Calculated properties

Within LDA, the (100) ordered Ge0.25Si0.75 surface (Fmm2, No. 42) (11.7 Å film, hydrogen-capped) is found to have an ionization potential of 4.39 eV.

The (010) surface of BaZnF4 (Cmc21) (21.8 Å film) was studied in PBEsol, where its ionization potential equals 7.26 eV.

the (110) ordered CsBr0.5I0.5 surface (P4/mmm, No. 123) (12.4 Å film) was studied in r2SCAN, where its ionization potential equals 5.33 eV.

A sheet of GaSe was studied in r2SCAN, where its ionization potential equals 6.10 eV.

the (100) θ-Al2O3 surface (C2/m, No. 12) (22.9 Å film) was studied in revPBE+D3(BJ), where its ionization potential equals 6.81 eV.

the (100) In3AsSb2 surface (I-4m2, No. 119) (4.5 Å film) was studied in PBEsol, where its ionization potential equals 4.81 eV.

the (110) GaAs surface (8.1 Å film) was studied in LDA, where its ionization potential equals 5.17 eV. In the lab, the (110) surface of GaAs (F-43m) shows an ionisation energy of 5.49 eV ((110) face, photothreshold).

the (100) rutile-type SiO2 surface (6.3 Å film) was studied in HSE06@PBE, where its ionization potential equals 10.09 eV. Experimentally, SiO2 (amorphous) has an ionisation energy of 9.4 eV.

A sheet of CdSn5O6 (Pmm2, No. 25) (2 layers) was studied in PBE+D3(BJ) (remark: doubtful), where its ionization potential equals 3.73 eV.

the (11-20) SrMg2Bi2 surface (P-3m1, No. 164) (9.7 Å film) was studied in PBE, where its ionization potential equals 4.07 eV.

A sheet of ordered HfS0.5Se1.5 (Pm, No. 6) (1 layer) was studied in r²SCAN+rVV10, where its ionization potential equals 6.03 eV.

the (11-20) ordered SnSi1.5Ge1.5C surface (R3m, No. 160) (7.5 Å film) was studied in r2SCAN, where its ionization potential equals 4.54 eV.

the (100) In2S2Se surface (C2, No. 5) (14.8 Å film) was studied in PBE, where its ionization potential equals 5.92 eV.

the (010) CuGaSSe surface (Cc, No. 9) (11.5 Å film) was studied in LDA, where its ionization potential equals 5.33 eV.

Within PW91, the (110) zinc-blende Si0.5Ge0.5 surface (F-43m, No. 216) (5.9 Å film, hydrogen-capped) is found to have an ionization potential of 4.80 eV.

Within HSE06@PBE, the (001) surface of ZrHfO4 (P2/c) (10.6 Å film) is found to have an ionization potential of 7.14 eV.

Within HSE03, the (11-20) In2GaP2As surface (P3m1, No. 156) (8.2 Å film) is found to have an ionization potential of 5.43 eV.

A sheet of Ga2TeSe (P63mc) (3 layers) was studied in r²SCAN+D3(BJ) (remark: doubtful), where its ionization potential equals 5.69 eV.

A sheet of W3SeS5 was studied in PBE (remark: doubtful), where its ionization potential equals 5.40 eV.

Within r²SCAN+D4, a sheet of InSbSe3 (R3m, No. 160) (1 layer) (remark: doubtful) is found to have an ionization potential of 6.07 eV.

The (11-20) surface of akimotoite (MgSiO3) (R-3) (9.4 Å film) was studied in LDA, where its ionization potential equals 7.00 eV.

the (100) tetragonal WO3 surface (P4/ncc, No. 130) (7.9 Å film) was studied in PBEsol, where its ionization potential equals 8.54 eV.

the (0001) α-Ga2O3 surface (9.1 Å film) was studied in r2SCAN, where its ionization potential equals 7.23 eV.

The (10-10) surface of MgS (P63mc) (10.5 Å film) was studied in PBE, where its ionization potential equals 4.31 eV.